{"formula": "RhZnBa2O6", "sg": "Fm-3m, #225", "xc": "DFT-r2SCAN", "5p orbital population per Ba atom (occupied states)": 5.9, "occupied Ba 5p band center relative to the valence band maximum [eV]": -10.30, "3d orbital population per Zn atom (occupied states)": 9.9, "occupied Zn 3d band center relative to the valence band maximum [eV]": -4.92, "4d orbital population per Rh atom (occupied states)": 6.5, "occupied Rh 4d band center relative to the valence band maximum [eV]": -4.66}
{"formula": "Pd4NiCa2As3", "sg": "P-4m2, #115", "xc": "DFT-r2SCAN", "4p orbital population per As atom (occupied states)": 3.9, "normalized first moment of the occupied As 4p projected density of states about EF [eV]": -3.84}
{"formula": "La2Pt4Ga3Bi", "sg": "P-4m2", "xc": "DFT-r2SCAN", "4s orbital population per Ga atom (occupied states)": 1.2, "normalized first moment of the occupied Ga 4s projected density of states about EF [eV]": -6.80, "4p orbital population per Ga atom (occupied states)": 2.1, "normalized first moment of the occupied Ga 4p projected density of states about EF [eV]": -3.35, "6s orbital population per Bi atom (occupied states)": 1.6, "normalized first moment of the occupied Bi 6s projected density of states about EF [eV]": -11.60}
{"formula": "CeUBr2Cl4", "sg": "Pm", "xc": "r2SCAN+U", "4p orbital population per Br atom (occupied states)": 5.3, "occupied Br 4p band center relative to the valence band maximum [eV]": -3.18, "3p orbital population per Cl atom (occupied states)": 5.4, "occupied Cl 3p band center relative to the valence band maximum [eV]": -4.01}
{"formula": "MoWTeSeS2", "sg": "P3m1, #156", "xc": "r2SCAN+rVV10", "5p orbital population per Te atom (occupied states)": 4.1, "normalized first moment of the occupied Te 5p projected density of states about EF [eV]": -3.64, "4p orbital population per Se atom (occupied states)": 4.2, "normalized first moment of the occupied Se 4p projected density of states about EF [eV]": -3.91, "3p orbital population per S atom (occupied states)": 4.3, "normalized first moment of the occupied S 3p projected density of states about EF [eV]": -4.69}
{"formula": "NbRbTeO6", "sg": "Imma, #74", "xc": "DFT-r2SCAN", "5p orbital population per Te atom (occupied states)": 1.2, "occupied Te 5p band center relative to the valence band maximum [eV]": -5.53, "2p orbital population per O atom (occupied states)": 5.0, "occupied O 2p band center relative to the valence band maximum [eV]": -2.17}
{"formula": "Ni2LaSi3", "sg": "I4/mmm, #139", "xc": "DFT-r2SCAN", "3p orbital population per Si atom (occupied states)": 2.9, "normalized first moment of the occupied Si 3p projected density of states about EF [eV]": -3.40}
{"formula": "Sr3FeRhO7", "sg": "I4mm", "xc": "r2SCAN+U", "3d orbital population per Fe atom (occupied states)": 5.6, "normalized first moment of the occupied Fe 3d projected density of states about EF [eV]": -6.05, "4d orbital population per Rh atom (occupied states)": 6.8, "normalized first moment of the occupied Rh 4d projected density of states about EF [eV]": -4.17, "2p orbital population per O atom (occupied states)": 5.1, "normalized first moment of the occupied O 2p projected density of states about EF [eV]": -2.85}
{"formula": "MnAs2Se4", "sg": "C2/m", "xc": "r2SCAN+rVV10", "3d orbital population per Mn atom (occupied states)": 5.3, "occupied Mn 3d band center relative to the valence band maximum [eV]": -2.97, "4s orbital population per As atom (occupied states)": 1.9, "occupied As 4s band center relative to the valence band maximum [eV]": -10.68, "4p orbital population per As atom (occupied states)": 2.8, "4p orbital population per Se atom (occupied states)": 4.5}
{"formula": "Sn2PdBa", "sg": "R-3m, #166", "xc": "DFT-r2SCAN", "5p orbital population per Sn atom (occupied states)": 3.0, "normalized first moment of the occupied Sn 5p projected density of states about EF [eV]": -2.54}
{"formula": "FeCoAc2O6", "sg": "P4/mmm, #123", "xc": "r2SCAN+U", "3d orbital population per Co atom (occupied states)": 7.1, "occupied Co 3d band center relative to the valence band maximum [eV]": -2.66, "3d orbital population per Fe atom (occupied states)": 5.6, "occupied Fe 3d band center relative to the valence band maximum [eV]": -5.76, "6d orbital population per Ac atom (occupied states)": 1.0, "occupied Ac 6d band center relative to the valence band maximum [eV]": -3.07}
{"formula": "ZnRh2NiC", "sg": "P4/mmm, #123", "xc": "DFT-r2SCAN", "3d orbital population per Ni atom (occupied states)": 8.8, "normalized first moment of the occupied Ni 3d projected density of states about EF [eV]": -1.98, "4d orbital population per Rh atom (occupied states)": 8.2, "normalized first moment of the occupied Rh 4d projected density of states about EF [eV]": -2.81, "3d orbital population per Zn atom (occupied states)": 10, "normalized first moment of the occupied Zn 3d projected density of states about EF [eV]": -7.06}
{"formula": "AlTl2CsF6", "sg": "R-3m, #166", "xc": "DFT-r2SCAN", "5p orbital population per Cs atom (occupied states)": 5.9, "occupied Cs 5p band center relative to the valence band maximum [eV]": -5.76, "6s orbital population per Tl atom (occupied states)": 1.8, "occupied Tl 6s band center relative to the valence band maximum [eV]": -1.79, "6p orbital population per Tl atom (occupied states)": 0.5, "occupied Tl 6p band center relative to the valence band maximum [eV]": -2.59}
{"formula": "RuC6O6B2F8", "sg": "I4/m, #87", "xc": "r2SCAN+rVV10", "2p orbital population per O atom (occupied states)": 4.2, "occupied O 2p band center relative to the valence band maximum [eV]": -4.41, "2p orbital population per F atom (occupied states)": 5.6, "occupied F 2p band center relative to the valence band maximum [eV]": -1.76}
{"formula": "Zn2RhSc6", "sg": "Immm, #71", "xc": "DFT-r2SCAN", "3d orbital population per Sc atom (occupied states)": 1.9, "normalized first moment of the occupied Sc 3d projected density of states about EF [eV]": -1.26, "4d orbital population per Rh atom (occupied states)": 8.4, "normalized first moment of the occupied Rh 4d projected density of states about EF [eV]": -2.78, "3d orbital population per Zn atom (occupied states)": 9.9, "normalized first moment of the occupied Zn 3d projected density of states about EF [eV]": -7.31}
{"formula": "MgCrVP2O8F2", "sg": "P1, #1", "xc": "r2SCAN+U", "3d orbital population per Cr atom (occupied states)": 4.0, "occupied Cr 3d band center relative to the valence band maximum [eV]": -3.01, "3d orbital population per V atom (occupied states)": 3.0, "occupied V 3d band center relative to the valence band maximum [eV]": -2.32, "3p orbital population per P atom (occupied states)": 1.0, "occupied P 3p band center relative to the valence band maximum [eV]": -6.56}